Calculated properties

- CH$_3$N(C)CH$_2$CNCH$_2$/Co(0001) adsorption system: rev-vdW-DF2 net charge of the adsorbed species by Bader analysis -0.93 e, ΔΦ (after minus before adsorption) at one adsorbate per 0.85 nm² -1.54 eV, highest harmonic vibrational frequency of the adsorbate 3064 cm⁻¹